DFT results

Si-O bond breaking by H2O in the water-solvated Si(OH)2F-OSiH3 cluster model of SiO2, 4 further explicit waters, in pure water, associative path; ωB97M-V/SMD//B3LYP-D4 (remark: this method missed its lab check); gas-phase electronic contribution to the activation free energy at 25 °C: -9.9 kJ mol⁻¹; implicit solvation contribution to the free energy barrier at 25 °C: -3.0 kJ mol⁻¹; ΔZPVE term in ΔG‡ (25 °C): 9.5 kJ mol⁻¹; thermal enthalpy part of the Gibbs energy barrier at 25 °C: -7.4 kJ mol⁻¹; entropic contribution (−TΔS‡) to the Gibbs free energy of activation at 25 °C: 66.3 kJ mol⁻¹
aqueous cleavage of the Si-O bond of Si(CH=CH2)(CH3)2-OSiH3 (a cluster model of a silylated oxide or low-k film) by water (helped by H3PO4), 3 further explicit waters, etchant at 1 mol/L, associative path; ωB97M-V/SMD//B3LYP-D4 (remark: this method missed its lab check); gas-phase electronic contribution to the activation free energy at 25 °C: 55.8 kJ mol⁻¹; implicit solvation contribution to the free energy barrier at 25 °C: -13.8 kJ mol⁻¹; ΔZPVE term in ΔG‡ (25 °C): 3.6 kJ mol⁻¹; thermal enthalpy part of the Gibbs energy barrier at 25 °C: -0.4 kJ mol⁻¹; entropic contribution (−TΔS‡) to the Gibbs free energy of activation at 25 °C: 57.2 kJ mol⁻¹
Si–Si oxidation by HO2⁻(aq) in silicon modeled as the Si(OH)3-SiH2F cluster, 3 further explicit waters, etchant at 1 mol/L, multistep oxidation; ωB97M-V/SMD//B3LYP-D4 (remark: this method missed its lab check); gas-phase electronic contribution to the activation free energy at 25 °C: 41.5 kJ mol⁻¹; implicit solvation contribution to the free energy barrier at 25 °C: 0.3 kJ mol⁻¹; ΔZPVE term in ΔG‡ (25 °C): -6.7 kJ mol⁻¹; thermal enthalpy part of the Gibbs energy barrier at 25 °C: 0.7 kJ mol⁻¹; entropic contribution (−TΔS‡) to the Gibbs free energy of activation at 25 °C: -2.2 kJ mol⁻¹
reaction of HCl with Al(OH)2(H2O)–NHAl(OH)2(H2O) (model compound for AlN) that cleaves the Al–N linkage in aqueous solution, 3 further explicit waters, etchant at 1 mol/L, its parts already together, direct path with no adduct; ωB97M-V/SMD//B3LYP-D4 (remark: this method missed its lab check; the metal has fewer neighbors than in many solids, so may react far more easily than its film; the metal may hold too few waters; ωB97M-V's barriers on metals are below measured ones; forms with a further bridge, which can be much lower, were left out); gas-phase electronic contribution to the activation free energy at 25 °C: 38.3 kJ mol⁻¹; implicit solvation contribution to the free energy barrier at 25 °C: 34.0 kJ mol⁻¹; ΔZPVE term in ΔG‡ (25 °C): -9.8 kJ mol⁻¹; thermal enthalpy part of the Gibbs energy barrier at 25 °C: 0.2 kJ mol⁻¹; entropic contribution (−TΔS‡) to the Gibbs free energy of activation at 25 °C: -0.7 kJ mol⁻¹
Si–H bond cleavage in SiH2(OH)-H by F⁻ in aqueous solution, 3 further explicit waters, etchant at 1 mol/L, associative path; ωB97M-V/SMD//B3LYP-D4 (remark: this method missed its lab check); gas-phase electronic contribution to the activation free energy at 25 °C: 1.4 kJ mol⁻¹; implicit solvation contribution to the free energy barrier at 25 °C: 36.2 kJ mol⁻¹; ΔZPVE term in ΔG‡ (25 °C): -1.8 kJ mol⁻¹; thermal enthalpy part of the Gibbs energy barrier at 25 °C: -2.9 kJ mol⁻¹; entropic contribution (−TΔS‡) to the Gibbs free energy of activation at 25 °C: 52.6 kJ mol⁻¹
Zn-Se bond breaking by H2O in the water-solvated Zn(OH)(H2O)2-SeH cluster model of ZnSe, 3 further explicit waters, in pure water, hydrolysis; ωB97M-V/SMD//B3LYP-D4 (remark: this method missed its lab check; the metal has fewer neighbors than in many solids, so may react far more easily than its film; the metal may hold too few waters; ωB97M-V's barriers on metals are below measured ones); gas-phase electronic contribution to the activation free energy at 25 °C: 95.8 kJ mol⁻¹; implicit solvation contribution to the free energy barrier at 25 °C: -43.2 kJ mol⁻¹; ΔZPVE term in ΔG‡ (25 °C): -3.2 kJ mol⁻¹; thermal enthalpy part of the Gibbs energy barrier at 25 °C: -1.4 kJ mol⁻¹; entropic contribution (−TΔS‡) to the Gibbs free energy of activation at 25 °C: 2.5 kJ mol⁻¹
cleavage of the Zr-O bond in Zr(OSiH3)2(OH)-OSiH3 (a model cluster for Zr silicate) by aqueous HF, 3 further explicit waters, etchant at 1 mol/L, a path on which the metal first binds the new group; ωB97M-V/SMD//B3LYP-D4 (remark: this method missed its lab check; the metal has fewer neighbors than in many solids, so may react far more easily than its film; the metal may hold too few waters; ωB97M-V's barriers on metals are below measured ones; forms with a further bridge, which can be much lower, were left out); gas-phase electronic contribution to the activation free energy at 25 °C: 49.2 kJ mol⁻¹; implicit solvation contribution to the free energy barrier at 25 °C: 10.8 kJ mol⁻¹; ΔZPVE term in ΔG‡ (25 °C): -4.0 kJ mol⁻¹; thermal enthalpy part of the Gibbs energy barrier at 25 °C: -2.2 kJ mol⁻¹; entropic contribution (−TΔS‡) to the Gibbs free energy of activation at 25 °C: 2.7 kJ mol⁻¹
F⁻-mediated splitting of GaCl2(H2O)-NHGa(OH)2(H2O) (GaN model cluster) at its Ga–N bond under aqueous conditions, 3 further explicit waters, etchant at 1 mol/L, a path on which the metal first binds the new group; ωB97M-V/SMD//B3LYP-D4 (remark: this method missed its lab check; the metal has fewer neighbors than in many solids, so may react far more easily than its film; the metal may hold too few waters; ωB97M-V's barriers on metals are below measured ones; forms with a further bridge, which can be much lower, were left out); gas-phase electronic contribution to the activation free energy at 25 °C: 31.3 kJ mol⁻¹; implicit solvation contribution to the free energy barrier at 25 °C: 27.5 kJ mol⁻¹; ΔZPVE term in ΔG‡ (25 °C): -5.8 kJ mol⁻¹; thermal enthalpy part of the Gibbs energy barrier at 25 °C: -2.0 kJ mol⁻¹; entropic contribution (−TΔS‡) to the Gibbs free energy of activation at 25 °C: 3.6 kJ mol⁻¹
Si-O bond-breaking step in wet etching of low-k SiCOH (modeled by the Si(CH3)(OH)2-OSi(OH)3 cluster) by aqueous HF2⁻, 3 further explicit waters, etchant at 1 mol/L, associative path; ωB97M-V/SMD//B3LYP-D4 (remark: this method missed its lab check); gas-phase electronic contribution to the activation free energy at 25 °C: 80.1 kJ mol⁻¹; implicit solvation contribution to the free energy barrier at 25 °C: -30.7 kJ mol⁻¹; ΔZPVE term in ΔG‡ (25 °C): -1.8 kJ mol⁻¹; thermal enthalpy part of the Gibbs energy barrier at 25 °C: -1.6 kJ mol⁻¹; entropic contribution (−TΔS‡) to the Gibbs free energy of activation at 25 °C: 1.7 kJ mol⁻¹
solution-phase oxidation of the Ge-Ge linkage of GeH(GeH3)2-GeH3 (a molecular cluster representing germanium) by H2O2 together with NH3 in water, 3 further explicit waters, etchant at 1 mol/L, its parts already together, one-step oxidation; ωB97M-V/SMD//B3LYP-D4 (remark: this method missed its lab check; ωB97M-V's barriers for Ge and SiGe are far above those from measured etch rates); gas-phase electronic contribution to the activation free energy at 25 °C: 79.1 kJ mol⁻¹; implicit solvation contribution to the free energy barrier at 25 °C: 6.9 kJ mol⁻¹; ΔZPVE term in ΔG‡ (25 °C): 3.6 kJ mol⁻¹; thermal enthalpy part of the Gibbs energy barrier at 25 °C: 1.0 kJ mol⁻¹; entropic contribution (−TΔS‡) to the Gibbs free energy of activation at 25 °C: 54.8 kJ mol⁻¹
cleavage of the Hf–O bond by aqueous HF2⁻ in the Hf(OH)F2-OHf(OH)3 cluster model of HfO2, 3 further explicit waters, etchant at 1 mol/L, a path on which the metal first binds the new group; ωB97M-V/SMD//B3LYP-D4 (remark: this method missed its lab check; the metal has fewer neighbors than in many solids, so may react far more easily than its film; the metal may hold too few waters; ωB97M-V's barriers on metals are below measured ones; forms with a further bridge, which can be much lower, were left out); gas-phase electronic contribution to the activation free energy at 25 °C: 57.8 kJ mol⁻¹; implicit solvation contribution to the free energy barrier at 25 °C: -4.7 kJ mol⁻¹; ΔZPVE term in ΔG‡ (25 °C): 0.0 kJ mol⁻¹; thermal enthalpy part of the Gibbs energy barrier at 25 °C: -3.3 kJ mol⁻¹; entropic contribution (−TΔS‡) to the Gibbs free energy of activation at 25 °C: 8.8 kJ mol⁻¹
aqueous etching reaction in which HF acts with H3PO4 to split the Si–N bond of Si(NH2)3-NH2 (a model cluster for Si3N4), 3 further explicit waters, etchant at 1 mol/L, its parts already together, associative path; ωB97M-V/SMD//B3LYP-D4 (remark: this method missed its lab check; another of the molecules may react from a side branch more easily; ωB97M-V's Si-N barriers are far below those from measured etch rates); gas-phase electronic contribution to the activation free energy at 25 °C: 41.5 kJ mol⁻¹; implicit solvation contribution to the free energy barrier at 25 °C: -0.8 kJ mol⁻¹; ΔZPVE term in ΔG‡ (25 °C): -0.3 kJ mol⁻¹; thermal enthalpy part of the Gibbs energy barrier at 25 °C: -1.1 kJ mol⁻¹; entropic contribution (−TΔS‡) to the Gibbs free energy of activation at 25 °C: 0.9 kJ mol⁻¹